formula & symmetry & functional & formation energy [eV/atom] \\
\hline
tetragonal InGa$_{2}$AsP$_{2}$ & I$\bar{4}$m2 & DFT-PBEsol & -0.29 \\
Y3ZrCo6Al2 & R3m & DFT-r2SCAN & -0.17 \\